First-principles data

[DFT-PBE] WAl4 (#87), biaxial ε_∥ = -2.4%, (100) plane: calculated band gap = 0.00 eV
[DFT-PBE] TiSi3O8 (#156) (remark: doubtful): mean electron mass = 4.18 m_e